DFT results

disodium tellurite (space group Pma2) (under uniaxial strain of +1.5% in the [100] direction, other dimensions fixed) was studied in RPBE, where its hole effective mass (harmonic mean over directions) equals 1.905 mₑ.

manganese(II) sulfide (space group Cmc21) (-1.5% strain applied along the [100] axis) was studied in PBEsol (remark: doubtful), where its hole effective mass (harmonic mean over directions) equals 8.231 mₑ.